Computed values

Crystal & System & Theory & Remark & Result \\
\hline
Ga₂AsSb(001)/zirconium disilicide interface & - & r²SCAN with HSE06 band edges & this method failed a lab check: a barrier's change between two contacts on one III–V crystal; this method failed a lab check: a barrier's change between two nitrides or other such compounds on Si or Ge & electron barrier height 0.29 eV; hole barrier height 0.12 eV \\
rhombohedral PdCoO₂(0001) on tetragonal silver hexafluorotantalate (102) & - & r²SCAN+rVV10 & - & closest atomic contact across the interface 2.12 angstrom; interface dipole potential step ΔV -1.69 eV \\
InSe on PbI2 & - & r²SCAN+rVV10 with HSE06 band edges & this method failed a lab check: barrier for holes & valence band offset (PbI₂ relative to InSe) -0.346 eV \\
cubic gallium antimonide (110) on sulvanite-type copper tantalum telluride (110) & - & r²SCAN+rVV10 & - & work of separation (WoS) 0.64 J m-2; closest atomic contact across the interface 2.48 angstrom; interface dipole potential step ΔV 0.10 eV \\
crystalline MoTc on amorphous Al2O3 with 2 O/nm² between them & - & r²SCAN with HSE06 band edges & a learned potential made the glass; doubtful & hole barrier height 4.085 eV \\
InGaAs₂(110)/dinickel germanide interface & - & DFT (r2SCAN) & - & interfacial energy γ 1.00 J m-2 \\
Si-on-Si₀.₇₅Ge₀.₂₅(001) heterojunction with C incorporated on an interfacial Ge or Si lattice site & 1.66×10¹⁴ per cm² & DFT (r2SCAN) & the alloy is an ordered stand-in & substitutional impurity energy on the silicon site in the bulk region of Si₀.₇₅Ge₀.₂₅, referenced to the principal interface site 0.14 eV; substitutional impurity energy on the germanium site in the bulk region of Si₀.₇₅Ge₀.₂₅, referenced to the principal interface site 0.09 eV; relative energy (Ge-site substitution in the 6th Si₀.₇₅Ge₀.₂₅ atomic layer vs. main interfacial site) 0.10 eV; energy relative to the main interface site (Si site, third atomic layer of Si₀.₇₅Ge₀.₂₅) 0.07 eV; total energy with the impurity replacing Si in the first atomic layer of Si₀.₇₅Ge₀.₂₅ minus that with it at the main interface site 0.15 eV; relative energy when substituting for Si in the first Si atomic layer (main interface site = 0) 0.03 eV \\
InAlN (12.5% In)/aluminum nitride, strained to GaN (0001) & - & HSE06 + spin-orbit coupling & - & conduction band offset (AlN relative to In₀.₁₂₅Al₀.₈₇₅N) 0.763 eV; calculated energy gap of In₀.₁₂₅Al₀.₈₇₅N 4.338 eV; calculated energy gap of AlN 5.080 eV \\